{"formula": "Si0.5Ge0.5(100)-(2×1), with one H on each dimer atom versus methylated amorphous SiO2 (a model of SiOCH), with 2.8 Si-CH3 and 1.4 OH per nm²", "case": "initial uptake of bis(ethylcyclopentadienyl)ruthenium with no inhibitor, precursor at 10 Pa", "xc": "transition-state theory on optB88-vdW//r2SCAN+rVV10 (no better than guessing on published processes)", "remark": "r2SCAN+rVV10 missed its lab check on sticking probabilities; first steps on ideal surfaces, not a film's selectivity; one patch of a glass that a learned potential made; the limits are for a further step that takes 1 s or no time; the slab may have a lower form; this approach missed its lab check on selectivity; uptake on SiOCH may be too high", "lower bound on log₁₀ of the uptake rate on H-passivated SiGe relative to that on SiOCH (T = 150 °C)": -3.3, "upper bound on log10 of the uptake rate ratio of H-terminated SiGe to SiOCH at 150 °C": 0.4}